Simulation summary

## 4H-SiC, calcium-on-carbon substitution (Ca_{C}), on the 2b site with 4 Si neighbours at a mean 1.88 Å
DD-RSH-CAM results
remark: a charge may not be stable
free-to-bound emission linewidth at 300 K (hole capture in charge state +1): 0.40 eV

## ScAl7N8 (space group Cm), Ba on Sc's site, an ordered alloy
HSE06 results
remark: not checked against measurements
luminescence band width at 300 K for capture of an electron by the defect with charge 0: 0.61 eV